Computed values

A (001)-oriented surface of YCoSn (Pnma, no. 62) (terminated by Y over Sn) was studied in r²SCAN, where its tensile surface stress averaged over directions equals 0.4 N/m.
Within r2SCAN+rVV10, the (010) surface of Pd(SO4)2 (C2/m) (ending in 2 O over PdS2O4) is found to have a tensile surface stress averaged over directions of 0.1 N/m.
Within r2SCAN+rVV10, a (001)-oriented surface of BaCaGeS4 (P21/m, no. 11) (terminated by Ba over S) is found to have a tensile surface stress averaged over directions of 0.2 N/m.
Within r2SCAN+rVV10, a (101)-oriented surface of stannite Cu2CdSiTe4 (terminated by a half layer of Cd over Te) is found to have a tensile surface stress averaged over directions of -0.2 N/m.
Within r2SCAN+rVV10, a (001)-oriented surface of C8H4N4O2Pb (C2221, no. 20) (terminated by 2 H over O) is found to have a tensile surface stress averaged over directions of -0.1 N/m.
A (100)-oriented surface of HfTaFe4 (F-43m, no. 216) (terminated by a half layer of Hf over 2 Fe) was studied in r²SCAN, where its tensile surface stress averaged over directions equals 2.1 N/m.
Within r²SCAN, a (110)-oriented surface of SrMg9Al2 (I41/amd, no. 141) (terminated by a half layer of SrMg over 2 Mg) is found to have a tensile surface stress averaged over directions of 0.7 N/m.
A (102)-oriented surface of EuBi2O4Br (P4/mmm, no. 123) (terminated by O over O and Bi) was studied in r²SCAN, where its tensile surface stress averaged over directions equals 0.9 N/m.